Calculated properties

- monoclinic Ba2HfSe4 [P2_1/m, No. 11], neutral v_Hf center, 28-atom host supercell, chemical potentials taken from the elemental phases: DFT-r2SCAN defect formation energy 6.0 eV
- monoclinic Rb2FeI4 [P2_1, No. 4], neutral v_I center (site 3 of 4), supercell size: 28 atoms: DFT-r2SCAN average outward relaxation of the first-neighbor shell around the defect 0.651 Å, maximum host-atom displacement 0.654 Å
- monoclinic HfPtSi (010) surface [P2_1/m, No. 11], 5.8 Å thick: DFT-r2SCAN γ_surf 2.4 J/m²
- orthorhombic TlFeBr3 (010) surface [Pnma, No. 62], 7.6 Å thick: SevenNet-0 (machine-learned potential) γ_surf -0.1 J/m²
- trigonal BaCaAg2Zn2 (11-20) surface [P-3m1, No. 164], 7.0 Å thick: DFT-HSE06 (remark: doubtful: it includes the strain energy of another functional's geometry) γ_surf 0.7 J/m²
- orthorhombic InAlBSb3 (010) surface [Imm2, No. 44], 4.2 Å thick: r2SCAN+D3(BJ) γ_surf 0.6 J/m²
- DySI [Pmmn], sheet, 1 layer: rVV10 (remark: not the ground state) net magnetic moment μ 1.7 μB/atom
- tetragonal CsK3Na4Se2Te2 [I4mm, No. 107]: rev-vdW-DF2 m_e* 0.23 m_e
- tetragonal BaLaAu4 [I-4m2, No. 119]: DFT-HSE06 (remark: doubtful: it includes the strain energy of another functional's geometry) formation enthalpy -0.7 eV per atom
- trigonal BaRhO6I [P312, No. 149]: DFT-r2SCAN formation enthalpy -1.4 eV per atom
- CuCdAlTe3 [Cm], (010) surface, 8.7 Å film: DFT-r2SCAN γ_surf 0.3 J/m²
- TiNb2Si2 [P4/mbm], Al substituting for Si, 1 in 12: DFT-HSE06 substitutional energy 1.0 eV
- orthorhombic In3AlP2As2 [Cmm2, No. 35], Sn_As center, on 1 of 8 sublattice sites: DFT-PBEsol theoretical width of the largest electronic gap close to E_F 0.245 eV, theoretical gap between the highest occupied and lowest unoccupied levels 0.000 eV
- tetragonal BaPt4B4 (001) surface [I4/m, No. 87], 3.5 Å thick: HISS theoretical band gap E_g 0.0 eV
- orthorhombic ordered PbSe0.8Te0.2 (001) surface [Immm, No. 71], 10.9 Å thick: DFT-PBEsol γ_surf 0.5 J/m²
- alpha-NdB3O6: PBEsol+SOC (remark: doubtful) largest on-site spin moment 2.780 Bohr magnetons, maximum on-site orbital magnetic moment (absolute value) 1.803 Bohr magnetons
- monoclinic TaAu5 (100) surface [C2/m, No. 12], 6.0 Å thick: DFT (LDA) density of electronic states g(E) within roughly 0.2 eV on either side of the Fermi level 0.500 states/eV per atom
- Heusler NbCo2Al, Ir_Co center, on 1 of 16 sublattice sites: DFT-HSE06 density of electronic states g(E) within roughly 0.4 eV on either side of the Fermi level 0.174 states/eV per atom, DOS spin polarization near E_F 59.10 %, total spin moment per cell 16 Bohr magnetons, largest on-site spin moment 1.472 Bohr magnetons
- TaWN [P4/nmm]: DFT-HSE06 density of electronic states g(E) within roughly 0.2 eV on either side of the Fermi level 0.219 states/eV per atom
- rhombohedral Hf6TiN7 [R-3, No. 148], neutral Ti_Hf center, 28-atom host supercell, chemical potentials taken from the elemental phases: r2SCAN+SOC (remark: doubtful: it includes the strain energy of another functional's geometry) defect formation energy -0.1 eV
- orthorhombic CsFeF4 [Pbcm, No. 57], Rb_Cs center, on 1 of 4 sublattice sites: r2SCANh (remark: not the ground state) theoretical width of the largest electronic gap close to E_F 3.061 eV, theoretical gap between the highest occupied and lowest unoccupied levels 3.061 eV, total spin moment per cell 20 Bohr magnetons, largest on-site spin moment 4.209 Bohr magnetons
- monoclinic TaMo (010) surface [C2/m, No. 12], 6.8 Å thick: HISS+SOC work function Φ 4.9 eV
- Cu2HgGeS3Se [Cm], (010) surface, 3.9 Å film: DFT-HSE06 γ_surf 0.4 J/m²
- trigonal Ta3W3S6SbTe5 [P31m, No. 157], near configuration: PET-OMat-S (machine-learned potential) (remark: doubtful: it includes the strain energy of another functional's geometry) pairwise interaction energy ΔE_int (positive = repulsive) -0.406 eV